Q: What does LAK on r²SCAN geometries give for an O atom (bonded to 4 In; to 3 In without the defect; 2.80 Å from the defect) at an O vacancy holding one H (charge +1; as H on metal; the missing O was bonded to 3 In and 1 Ga; nearest metals In at 2.5 Å, In at 2.5 Å, In at 2.7 Å, Ga at 2.7 Å and In at 3.0 Å) in amorphous indium gallium oxide with an atomic In:Ga ratio of 1:1 (remark: such values missed their lab check; a learned potential made the glass; includes a lasting rearrangement of the glass; the sign means little, as η is near 1)?
A: The ¹⁷O quadrupole coupling constant (C_Q) is -2.59 MHz.

Q: What does harmonic transition-state theory on RPBE//rev-vdW-DF2 give for the reaction Cu(hfac)(cod)* → Cu(cod)* + hfac* on Al-terminated θ-CuAl2(001) precovered with 15.9 Al per nm² (1.83 nm² cell, cod: 1,5-cyclooctadiene, hfac: hexafluoroacetylacetonate) (remark: the saddle has no imaginary mode on a rigid slab; may be too fast, as any rise to the separated fragments isn't counted)?
A: The log10 γ at 300 °C, γ = reaction probability per gas-surface collision is -0.6.

Q: What does optB88-vdW//rev-vdW-DF2 give for the reaction WF6(g) + 6 Zn(C2H5)2(g) → W(s) + 6 Zn(C2H5)F(g) + 6 C2H4(g) + 3 H2(g) (remark: this method missed its lab check, putting depositions too far uphill)?
A: The electronic reaction energy ΔE_r is 5.02 eV, the Gibbs reaction energy at 200 °C, all gases at 1 bar each is -1.21 eV, the Gibbs reaction energy at 300 °C, all gases at 1 bar each is -2.32 eV and the Gibbs reaction energy at 400 °C, all gases at 1 bar each is -3.42 eV.

Q: What does r²SCAN on HSE06 geometries give for Hf-site La complexed with Hf-site Ta in monoclinic HfO₂ (P2₁/c) (charge -1, spin 1/2, about C1 symmetry, nucleus: Hf with 7 O at 2.05 to 2.23 Å, 3.39 Å from the atom with the most spin)?
A: The atomic spin population (Voronoi partitioning) is 0.010 electrons.

Task: estimate the RPBE//rev-vdW-DF2 result for the formation of 2 OH_ads from H₂O₂_ads on the Ir(111) surface initially covered with 1.9 × 10¹⁴ Cp per cm² (1.61 nm² surface supercell) (remark: the layer has a lower arrangement that the search missed; the clean surface's cell may differ in width; the top lies below the separated reactants or products).
Answer: transition-state energy relative to that on the clean surface, both referenced to the gas phase -0.04 eV

Task: estimate the RPBE result for Sn (I4₁/amd) (tI4 white-tin structure, shear on (010) along [100], others relaxed) (remark: the same calculation in r2SCAN missed its lab check; the structure may change to another form before the highest stress).
Answer: τ_ideal (true shear stress, first peak) 1.57 GPa

Task: estimate the DFT-r2SCAN result for Si-site Mg complexed with an interstitial H atom in β-Si₃N₄ (P6₃/m) (most stable configuration of each charge state) (remark: the pair may not be bound; not checked against measurements).
Answer: (-/3-) defect level above the top of the valence band 4.00 eV, ∂(ε(-1/-3) − E_VBM)/∂P 12 meV/GPa and linear pressure coefficient of E_CBM − ε(-1/-3) 3 meV/GPa

Task: estimate the r²SCAN+rVV10 result for the reaction Nb-O + CH3OH → Nb-OCH3 + H-O of one molecule with one Nb-O bond in Nb₂O₅ glass (transition state for attack at the Nb of one NbO6 unit, on a typical 2.15 Å bond whose leaving O is shared by 3 Nb at 118° and 131° to it) (remark: a learned potential made the glass; other bonds change too; the attacked bond doesn't fully break).
Answer: imaginary frequency (rest of the glass fixed) 227 cm^-1, Nb···O separation of the attacked centre and the leaving atom 2.42 Å, separation between the Nb under attack and the incoming molecule's O 1.99 Å, interatomic distance between the reacting molecule's O and the migrating H 1.64 Å and O···H distance (leaving atom to transferred atom) 0.99 Å